DFT results

At the r2SCAN+U level, MnHf(SO4)3 (R3c) shows a Mn root mean square displacement (1D RMSD) at 298 K of 0.101 Å, a Hf root mean square displacement (1D RMSD) at 298 K of 0.077 Å, a S root mean square displacement (1D RMSD) at 298 K of 0.095 Å and an O root mean square displacement (1D RMSD) at 298 K of 0.151 Å.

At the r2SCAN+rVV10 level, Sb3 Sr5 (P63/mcm, hexagonal) shows a Sr root mean square displacement (1D RMSD) at 298 K of 0.130 Å and a Sb root mean square displacement (1D RMSD) at 298 K of 0.106 Å.

According to r²SCAN, Sr3Ge2O7 (I4/mmm) has a Sr root mean square displacement (1D RMSD) at 298 K of 0.069 Å, a Ge root mean square displacement (1D RMSD) at 298 K of 0.053 Å and an O root mean square displacement (1D RMSD) at 298 K of 0.078 Å.

At the r2SCAN+rVV10 level, Bi3 Rb1 S5 (Pnma, orthorhombic) shows a Rb root mean square displacement (1D RMSD) at 298 K of 0.184 Å, a Bi root mean square displacement (1D RMSD) at 298 K of 0.120 Å and a S root mean square displacement (1D RMSD) at 298 K of 0.122 Å.

At the r²SCAN level, AgScZrS4 (Imma) shows an Ag root mean square displacement (1D RMSD) at 298 K of 0.123 Å, a Sc root mean square displacement (1D RMSD) at 298 K of 0.101 Å, a Zr root mean square displacement (1D RMSD) at 298 K of 0.102 Å and a S root mean square displacement (1D RMSD) at 298 K of 0.097 Å.

At the r²SCAN level, Bi2 Fe1 Pd1 Zr2 (I-42d, tetragonal) shows a Zr root mean square displacement (1D RMSD) at 298 K of 0.073 Å, a Fe root mean square displacement (1D RMSD) at 298 K of 0.072 Å, a Pd root mean square displacement (1D RMSD) at 298 K of 0.072 Å and a Bi root mean square displacement (1D RMSD) at 298 K of 0.071 Å.

According to r2SCAN+rVV10, Rb4CdBr6 (R-3c) has a Rb root mean square displacement (1D RMSD) at 298 K of 0.171 Å, a Cd root mean square displacement (1D RMSD) at 298 K of 0.136 Å and a Br root mean square displacement (1D RMSD) at 298 K of 0.155 Å.

According to r²SCAN, Cu1 O4 Pt1 Zn1 (Imma, orthorhombic) has a Cu root mean square displacement (1D RMSD) at 298 K of 0.074 Å, a Zn root mean square displacement (1D RMSD) at 298 K of 0.078 Å, a Pt root mean square displacement (1D RMSD) at 298 K of 0.056 Å and an O root mean square displacement (1D RMSD) at 298 K of 0.076 Å.